DFT results

compound & system & functional & remark & result \\
\hline
dissociation of adsorbed CHCHCHC into adsorbed CCHCHC and H on Mo(110) & - & optB88-vdW//rev-vdW-DF2 & not checked against measurements & surface reaction energy ΔE, each adsorbate in its own cell -0.29 eV \\
ligand dissociation step on Ru(0001) (BHOC(CF3)(CHC(CF3)(O))* → hfac* + BH*) & hfac: hexafluoroacetylacetonate & r2SCAN+rVV10//rev-vdW-DF2 & not checked against measurements & surface reaction energy ΔE, each adsorbate in its own cell 0.51 eV \\
H-terminated Si(110) (one H per top-layer Si atom) & reaction Si-H* + SiH3Cl → Si-SiH2Cl* + H2, surface cell area 1.25 nm² & rev-vdW-DF2//r2SCAN+rVV10 & not checked against measurements & adsorbed-product state energy with respect to the isolated reactants -0.23 eV; ΔEr for non-interacting reactants going to non-interacting products -0.18 eV; energy of desorption of the volatile product 0.05 eV \\
step in which adsorbed CH2CCHCH and adsorbed O react to give adsorbed CH2CCHC and adsorbed OH on Ir(111) & - & optB88-vdW//rev-vdW-DF2 & not checked against measurements & surface reaction energy ΔE, each adsorbate in its own cell 0.29 eV \\
amorphous SiO2 film surface with an areal OH density of 4.1/nm² & reaction O-H* + Hf(OtBu)4 → O-Hf(OtBu)3* + tBuOH (Hf(OtBu)4 = tetrakis(tert-butoxo)hafnium) at a full inhibitor layer of butylphosphonic acid (bound by BuPO3H2 + OH* → PC4H10O3* + H2O; 3.4 per nm²), less one molecule per cell,, surface cell area 1.45 nm² & rev-vdW-DF2//r2SCAN+rVV10 & not checked against measurements; one patch of a glass that a learned potential made; the separated products may be too high; the slab has a lower form & ΔEr for non-interacting reactants going to non-interacting products 0.64 eV \\